Simulation summary

We ran r2SCAN molecular dynamics on the recoil ejection of Mo from the surface of (100) surface of molybdenum, initially bare, with 1.3 nitrogen atoms added per square nanometer (kick along the outward normal to the Mo atom, which has 9 Mo-Mo and 1 Mo-N bonds to the surface and lies 0.60 Å below the highest atom, 0.79 nm² cell at 0 K, one trajectory after a recoil of 6.792 eV) and found that its normal component of the Mo kinetic energy after 15.27 fs is 5.82 eV, its normal component of the Mo kinetic energy after 31.71 fs is 4.58 eV, its normal component of the Mo kinetic energy after 48.55 fs is 3.42 eV, its normal component of the Mo kinetic energy after 68.2 fs is 2.36 eV, its normal component of the Mo kinetic energy after 93.46 fs is 1.48 eV and its normal component of the Mo kinetic energy after 127.15 fs is 0.87 eV.